Computed values

Formula & Case & Theory & Remark & Result \\
\hline
the aqueous equilibrium [Ni(H2O)6]²⁺ + C3H3NS ⇌ [Ni(C3H3NS)(H2O)5]²⁺ + H2O & ligand, in any protonation state: thiazole & ωB97M-V/SMD//B3LYP-D4 with 12 explicit outer waters & this method missed its lab check; the method's mean absolute error on like measurements is 1.8 log units & log₁₀ K_bind (25 °C) 5.8; standard Gibbs free energy of reaction at 25 °C -33.2 kJ/mol \\
replacement of H2O in [FeF3(H2O)3] by F⁻ to form [FeF4(H2O)2]⁻ in aqueous solution & - & ωB97M-V/SMD//B3LYP-D4 with no outer waters & this method missed its lab check; the method's mean absolute error on like measurements is 8.1 log units & log₁₀ K_bind (25 °C) 15.8; standard Gibbs free energy of reaction at 25 °C -90.0 kJ/mol \\
reaction [Ga(C3H4N2)(H2O)5]³⁺ + C3H4N2 ⇌ [Ga(C3H4N2)2(H2O)4]³⁺ + H2O in aqueous solution & ligand, in any protonation state: pyrazole & ωB97M-V/SMD//B3LYP-D4 with 12 explicit outer waters & this method missed its lab check; the method's mean absolute error on like measurements is 1.8 log units & log₁₀ K_bind (25 °C) 2.9; standard Gibbs free energy of reaction at 25 °C -16.7 kJ/mol \\
reaction [Ru(H2O)6]²⁺ + C3H3N2⁻ ⇌ [Ru(C3H4N2)(OH)(H2O)4]⁺ + H2O in aqueous solution & ligand, in any protonation state: pyrazole & r²SCAN-D4/SMD//B3LYP-D4 with 12 explicit outer waters & the same calculation in ωB97M-V/SMD missed its lab check; the method's mean absolute error on like measurements is 1.9 log units; a structure keeps a stray imaginary mode & log₁₀ K_bind (25 °C) 17.4 \\
the aqueous equilibrium [Co(H2O)6]²⁺ + C2H4N4 ⇌ [Co(C2H4N4)(H2O)5]²⁺ + H2O & ligand, in any protonation state: 3-amino-1,2,4-triazole & ωB97M-V/SMD//B3LYP-D4 with no outer waters & this method missed its lab check; the method's mean absolute error on like measurements is 8.1 log units & log₁₀ K_bind (25 °C) 2.8; standard Gibbs free energy of reaction at 25 °C -16.2 kJ/mol \\
the aqueous equilibrium [Cu(H2O)4]⁺ + CH4N2O ⇌ [Cu(CH4N2O)(H2O)2]⁺ + 2 H2O & ligand, in any protonation state: urea & ωB97M-V/SMD//B3LYP-D4 with no outer waters & this method missed its lab check; the method's mean absolute error on like measurements is 8.1 log units & log₁₀ K_bind (25 °C) 1.4; standard Gibbs free energy of reaction at 25 °C -8.1 kJ/mol \\
the aqueous equilibrium [Ni(H2O)6]²⁺ + C4H4NO2⁻ ⇌ [Ni(C4H4NO2)(H2O)5]⁺ + H2O & ligand, in any protonation state: succinimidate & ωB97M-V/SMD//B3LYP-D4 with 12 explicit outer waters & this method missed its lab check; the method's mean absolute error on like measurements is 1.8 log units; a structure keeps a stray imaginary mode & log₁₀ K_bind (25 °C) 6.9; standard Gibbs free energy of reaction at 25 °C -39.6 kJ/mol \\
the aqueous equilibrium [Sr(H2O)9]²⁺ + NO3⁻ ⇌ [Sr(NO3)(H2O)8]⁺ + H2O & ligand, in any protonation state: nitrate & ωB97M-V/SMD//B3LYP-D4 with 12 explicit outer waters & this method missed its lab check; the method's mean absolute error on like measurements is 1.8 log units & log₁₀ K_bind (25 °C) 0.8; standard Gibbs free energy of reaction at 25 °C -4.5 kJ/mol \\